At the r2SCAN+rVV10 level, Cs2In7Sb in P-4m2 shows a calculated band gap of 0.0 eV. At the r2SCAN level, Rh6Zn5Ga in Cmmm shows a formation energy of -0.5 eV/atom. According to r2SCAN+rVV10, CuLa2Sb4 in P-4m2 has a density of 7.12 g/cm³, an energy above competing phases of 6 meV/atom, a cohesive energy of 4.32 eV/atom and a states at Fermi level of 0.35 per eV per atom. At the r2SCAN+rVV10 level, SbSe3Te in P-1 shows a formation energy of -0.1 eV/atom. At the r2SCAN+rVV10 level, the (110) surface plane of Ca3PbSe4 in Pm-3m shows a surface energy of 0.7 J/m2. According to r2SCAN, IrSe5Y6 in C2/m has a volume of 25 Å³/atom. According to HSE06, CaBe2As2 in P-3m1 has a formation energy of -0.7 eV/atom. At the r2SCAN level, quartz-type AsBO4 in P3_121 shows a formation energy of -1.8 eV/atom. At the r2SCAN level, the (111) surface plane of AlCu in Pm-3m shows a work function of 4.6 eV. According to an optimally tuned hybrid (PBE-based), InGaTe3 in Cc has a tuned share of exact exchange at short range of 30.7 % and a spread of the Wannier function that it's tuned on of 3.20 Å². At the AMSET without the carriers' screening of phonons (r2SCAN's bands fitted to HSE06's, with spin-orbit coupling) level, AgHfRbTe3 in P2_1/m shows a share of polar phonons in the pure crystal's scattering of electrons at 600 K of 98 %, a ratio of the best axis's peak power factor with electrons at 600 K by AMSET to the worst axis's at that doping of 222.2, a peak power factor with electrons at 600 K by AMSET along the best axis of 12.7 μW/(cm K²), a conductivity with 10¹⁹ electrons per cm³ at 600 K by AMSET of 16 S/cm and a mobility with 10¹⁹ electrons per cm³ at 600 K by AMSET of 10 cm²/(V s). According to r2SCAN, GaSi3Ti2 in C2 has a formation energy of -0.4 eV/atom. At the r2SCAN level, GaSiTa4 in P4/mcc shows a density of 13.88 g/cm³, an energy above competing phases of 10 meV/atom, a cohesive energy of 7.02 eV/atom and a states at Fermi level of 0.54 per eV per atom. At the Boltzmann equation in r2SCAN, with Hg's mass set to 65.4 level, HgMg2Se5Zn2 in C2 (temperature: 300, grain: 20, mass of: Hg, mass: 65.4) shows a mean lattice thermal conductivity in grains of 20 nm at 300 K by the Boltzmann equation in r2SCAN, with one element's mass changed of 1.29 W/(m K). According to AMSET without the carriers' screening of phonons (r2SCAN's bands fitted to HSE06's, with spin-orbit coupling), K2Te3 in Pnma has a share of polar phonons in the pure crystal's scattering of holes at 600 K of 94 %, a ratio of the best axis's peak power factor with holes at 600 K by AMSET to the worst axis's at that doping of 6.7, a peak power factor with holes at 600 K by AMSET along the best axis of 7.4 μW/(cm K²), a conductivity with 10¹⁹ holes per cm³ at 600 K by AMSET of 4 S/cm and a mobility with 10¹⁹ holes per cm³ at 600 K by AMSET of 2 cm²/(V s). According to r2SCAN+rVV10, Al2Sn2Y3 in Immm has a magnetic moment of 0.0 μB/atom.